Simulation summary

| Compound | Symmetry | Case | Functional | Remark | Substitutional energy [eV] |
|---|---|---|---|---|---|
| triclinic La3SbO3 | P-1 | Si_{Sb} center, 1-in-4 replacement | PBEsol | doubtful | 1.80 |
| monoclinic Sn2Ge3SSe4 | Cm | Sb_{Sn} center (next to 6 Se), 1-in-6 replacement | BEEF-vdW | doubtful: it includes the strain energy of another functional's geometry | 1.19 |